Computed values

Bis(ethylcyclopentadienyl)ruthenium adsorbed on a full inhibitor layer of acetic acid (bound by AcOH + OH* → C2H3O2* + H2O; 4.5 per nm²), less one molecule per cell, on hydroxylated m-ZrO2(-111) with 4.5 bridging OH/nm² (1.33 nm² cell) was studied in r2SCAN+rVV10, where its shortest distance from the molecule's C to the surface's Zr equals 2.99 Å, its height of the precursor's Ru above the undisturbed layer's top heavy atom equals 1.0 Å and its net Bader charge of the adsorbed molecule equals 0.03 e.